Calculated properties

* indium zinc oxide (amorphous, 1 In per 2 Zn), Zn atom (bonded to 4 O at 1.92 to 2.06 Å), defect-free, quenched sample 5: LAK on r2SCAN geometries (remark: such values missed their lab check; a learned potential made the glass) nuclear quadrupole coupling constant C_Q of ⁶⁷Zn 21.7 MHz
* a-In–Ga–Zn–O with cation ratio In:Ga:Zn = 2:1:3, Zn atom (bonded to 4 O; 3.33 Å from the defect) at an O vacancy holding two H (charge 0; as two H on metals; the missing O was bonded to 4 In; nearest metals In at 2.2 Å, In at 2.3 Å, In at 2.4 Å, In at 2.8 Å and Zn at 3.0 Å): HSE06 on r2SCAN geometries (remark: such values missed their lab check; a learned potential made the glass) nuclear quadrupole coupling constant C_Q of ⁶⁷Zn 19.4 MHz
* amorphous Ga-Zn oxide (Ga:Zn = 1:5), Zn atom (bonded to 4 O; 2.75 Å from the defect) at an O vacancy holding one H (charge +1; as H on metal; the missing O was bonded to 1 Ga and 2 Zn; nearest metals Zn at 1.7 Å, Zn at 1.9 Å, Ga at 2.4 Å, Zn at 2.8 Å and Zn at 2.8 Å): LAK on r2SCAN geometries (remark: such values missed their lab check; a learned potential made the glass) nuclear quadrupole coupling constant C_Q of ⁶⁷Zn -15.0 MHz
* gallium zinc oxide (amorphous, 1 Ga per 1 Zn), Zn atom (bonded to 4 O; 3.49 Å from the defect) at an O vacancy (charge +2; the missing O was bonded to 1 Ga and 3 Zn; nearest metals Ga at 2.2 Å, Zn at 2.7 Å, Zn at 2.8 Å, Zn at 2.8 Å and Zn at 3.1 Å): r2SCAN (remark: such values missed their lab check; a learned potential made the glass; includes a lasting rearrangement of the glass) nuclear quadrupole coupling constant C_Q of ⁶⁷Zn 16.4 MHz, quadrupolar asymmetry 0.37
* indium zinc oxide (amorphous, 1 In per 5 Zn), Zn atom (bonded to 4 O; 3.89 Å from the defect) at an O vacancy with one H 2.2 Å away (charge -1; as H on metal; the missing O was bonded to 4 Zn; the metals nearest to the vacant site are Zn at 1.6 Å, Zn at 1.6 Å, Zn at 1.9 Å, Zn at 2.3 Å and Zn at 3.4 Å): LAK on r2SCAN geometries (remark: such values missed their lab check; a learned potential made the glass; it may ionize in a larger cell; metals trap two of the electrons, and in HSE06 such forms are almost never as stable as charge +1) nuclear quadrupole coupling constant C_Q of ⁶⁷Zn 17.8 MHz
* indium zinc oxide (amorphous, 1 In per 3 Zn), Zn atom (bonded to 5 O; 3.01 Å from the defect) at an O vacancy (charge +2; the missing O was bonded to 4 Zn; nearest metals Zn at 1.8 Å, Zn at 1.9 Å, Zn at 2.0 Å, Zn at 2.1 Å and Zn at 3.0 Å): LAK on r2SCAN geometries (remark: such values missed their lab check; a learned potential made the glass) nuclear quadrupole coupling constant C_Q of ⁶⁷Zn 19.0 MHz
* a-In–Ga–Zn–O with cation ratio In:Ga:Zn = 1:3:2, Zn atom (bonded to 5 O at 2.03 to 2.19 Å), defect-free, quenched sample 8: r2SCAN with semicore states (remark: such values missed their lab check; a learned potential made the glass) nuclear quadrupole coupling constant C_Q of ⁶⁷Zn 29.6 MHz
* a-In–Ga–Zn–O with cation ratio In:Ga:Zn = 1:1:2, Zn atom (bonded to 4 O; 3.79 Å from the defect) at an O vacancy (charge +2; the missing O was bonded to 2 In and 2 Zn; nearest metals Zn at 2.3 Å, In at 2.3 Å, In at 2.4 Å, Zn at 2.9 Å and Zn at 3.2 Å): LAK on r2SCAN geometries (remark: such values missed their lab check; a learned potential made the glass; includes a lasting rearrangement of the glass) nuclear quadrupole coupling constant C_Q of ⁶⁷Zn -27.4 MHz